crystal; system; method; remark; specific resistance of one spin channel alone (spin up) [fΩ m²]; specific resistance of one spin channel alone (spin down) [fΩ m²]
Mo/Mo via interface, bcc (110) on both sides, with 28.5 O atoms/nm² at the interface; listed from the bottom up, close-packed rows parallel; LDA + Landauer transport; "the same calculation in r2SCAN missed its lab check on sharp joins of pure metals; an idealized interface; its magnetic state is unsure; a lower structure may exist"; 11.5; 11.5
B20 CoSi(001) / about 10 Å of melt-quenched TaN / B20 CoSi(001) junction; the lowest in energy of 3 small samples, listed from the bottom up, close-packed rows parallel; r²SCAN + Landauer transport; "this method missed its lab check on sharp joins of pure metals; a learned potential made the glass; sensitive to the cell, as the crystal has few channels"; 81.5; 156
Co at the Σ9 (114)[1-10] symmetric tilt grain boundary in bcc W; substituting for W, 1.17 solute atoms per nm²; r²SCAN + Landauer transport; "this method missed its lab check on pure metals' clean boundaries; the functionals differ widely on the added resistance; what a magnetic solute adds depends strongly on the functional; the functionals differ on the solute's moment; may not be converged"; 2.74; 2.60
Σ5 (210)[001] symmetric tilt grain boundary of Cu3Au-type Al₃Sc with substitutional Mn on Sc sites; 0.89 solute atoms per nm²; r²SCAN + Landauer transport; "this method missed its lab check on pure metals' clean boundaries; what a magnetic solute adds depends strongly on the functional; may not be converged"; 3.68; 3.14
Ir/Ti/Ir trilayer of fcc Ir(111) and hcp Ti(0001), the Ti being 2 atomic planes thick; listed from the bottom up, matched at 16:13:16 surface cells, strained by up to 1.8%, each crystal's close-packed rows turned from the last one's by 14° then 14°, the two leads aligned; r²SCAN + Landauer transport; "this method missed its lab check on sharp joins of pure metals; an idealized interface; a layer is distorted or partly rebuilt; a lower structure may exist"; 3.77; 3.71
Mn-decorated Σ7(321)/[1̄11] STGB in fcc-Rh; substituting for Rh, 3.7 solute atoms per nm²; LDA + Landauer transport; "the same calculation in r2SCAN missed its lab check on pure metals' clean boundaries; what a magnetic solute adds depends strongly on the functional; may not be converged"; 1.09; 1.33
the Σ7 (321) twin boundary in B20 CoSi; -; PBEsol + Landauer transport; "the same calculation in r2SCAN missed its lab check on pure metals' clean boundaries; sensitive to the cell, as the crystal has few channels; its magnetic state is unsure"; 67.4; 57.9
(213̄2) boundary between twin-related grains of close-packed hexagonal Ti; -; LDA + Landauer transport; "the same calculation in r2SCAN missed its lab check; its magnetic state is unsure"; 4.79; 4.79
hcp Ti(0001) / Al-terminated θ-CuAl2(110) junction; listed from the bottom up, matched at 3:1 surface cells, strained by up to 3%, close-packed rows parallel; LDA + Landauer transport; "the same calculation in r2SCAN missed its lab check on sharp joins of pure metals; an idealized interface; may not be converged; its magnetic state is unsure"; 12.7; 12.7
Os₂Al₃-type Ru₂Al₃(110)/8 O atoms per nm²/Os₂Al₃-type Ru₂Al₃(110) junction; listed from the bottom up, close-packed rows parallel; LDA + Landauer transport; "the same calculation in r2SCAN missed its lab check on sharp joins of pure metals; an idealized interface; its magnetic state is unsure; a lower structure may exist"; 11.9; 11.9
the C40 VSi2(0001) / 7 Cl atoms per nm² / C40 VSi2(0001) junction; listed from the bottom up, close-packed rows parallel; PBEsol + Landauer transport; "the same calculation in r2SCAN missed its lab check on sharp joins of pure metals; an idealized interface; its magnetic state is unsure"; 20.7; 19.1
Mn substituting for Cu at the (211) twin boundary in θ-CuAl2; 2.71 solute atoms per nm²; PBEsol + Landauer transport; "the same calculation in r2SCAN missed its lab check on pure metals' clean boundaries; may include another fault beside the boundary; what a magnetic solute adds depends strongly on the functional; the functionals differ on the solute's moment; may not be converged"; 2.09; 2.33
D513 Ni2Al3(11-20) / 7 atomic planes of N-terminated rock-salt TiN(111) / D513 Ni2Al3(11-20) junction; listed from the bottom up, matched at 3:14:3 surface cells, strained by up to 4.1%, each crystal's close-packed rows turned from the last one's by 17° then 17°; LDA + Landauer transport; "the same calculation in r2SCAN missed its lab check on sharp joins of pure metals; an idealized interface; its magnetic state is unsure; a lower structure may exist"; 11.6; 11.6
the bcc Mo(110) / about 14 Å of melt-quenched MoO2 / bcc Mo(110) junction; the lowest in energy of 3 small samples, listed from the bottom up, close-packed rows parallel; LDA + Landauer transport; "the same calculation in r2SCAN missed its lab check on sharp joins of pure metals; a learned potential made the glass; its magnetic state is unsure"; 33.3; 19.0
the bcc Mo(110) / B20 CoSi(001) junction; listed from the bottom up, matched at 8:3 surface cells, strained by up to 2.2%, each crystal's close-packed rows turned from the last one's by 10°; PBEsol + Landauer transport; "the same calculation in r2SCAN missed its lab check on sharp joins of pure metals; an idealized interface; sensitive to the cell, as the crystal has few channels; its magnetic state is unsure"; 40.7; 40.7
ruthenium at the Σ5 [001](310) symmetrical tilt grain boundary in fcc copper; substituting for Cu, 2.47 solute atoms per nm²; r²SCAN + Landauer transport; "this method missed its lab check on pure metals' clean boundaries; what a magnetic solute adds depends strongly on the functional; the functionals differ on the solute's moment; may not be converged"; 0.498; 1.16
Mn at the Σ5 (210)[001] symmetric tilt grain boundary in fcc Ir; substituting for Ir, 6.05 solute atoms per nm²; LDA + Landauer transport; "the same calculation in r2SCAN missed its lab check on pure metals' clean boundaries; what a magnetic solute adds depends strongly on the functional; may not be converged"; 1.33; 1.56
Co solute at the (112̄2)[11̄00] STGB in hcp Ru; substituting for Ru, 4.23 solute atoms per nm²; r²SCAN + Landauer transport; "this method missed its lab check on pure metals' clean boundaries; the functionals differ widely on the added resistance; what a magnetic solute adds depends strongly on the functional; the functionals differ on the solute's moment; may not be converged"; 1.10; 0.883
the bcc W(110) / L10 TiAl(101) junction; listed from the bottom up, matched at 12:6 surface cells, strained by up to 2.4%, close-packed rows parallel; PBEsol + Landauer transport; "the same calculation in r2SCAN missed its lab check on sharp joins of pure metals; an idealized interface; its magnetic state is unsure"; 3.21; 3.21
Σ29 (520)[001] symmetric tilt grain boundary in fluorite CoSi2; -; r²SCAN + Landauer transport; this method missed its lab check on pure metals' clean boundaries; 4.40; 4.31
the Σ13 (431)[-111] symmetric tilt grain boundary in CsCl-type RuAl; -; PBEsol + Landauer transport; "the same calculation in r2SCAN missed its lab check on pure metals' clean boundaries; its magnetic state is unsure"; 2.12; 2.12
B20 CoSi(001) / one sheet of graphene / B20 CoSi(001) junction; listed from the bottom up, matched at 4:15:4 surface cells, strained by up to 1.5%, each crystal's close-packed rows turned from the last one's by 7° then 7°, taking the sheet's zigzag rows; LDA + Landauer transport; "the same calculation in r2SCAN missed its lab check on sharp joins of pure metals; an idealized interface; sensitive to the cell, as the crystal has few channels; its magnetic state is unsure; a lower structure may exist"; 1260; 1270
C54 TiSi2(001) / 4 atomic planes of hcp Ti(0001) / bcc Mo(110) junction; listed from the bottom up, matched at 7:19:21 surface cells, strained by up to 2.9%, each crystal's close-packed rows turned from the last one's by 11° then 0°, with a the shortest axis and c the longest; r²SCAN + Landauer transport; "this method missed its lab check on sharp joins of pure metals; an idealized interface; a lower structure may exist"; 8.64; 8.31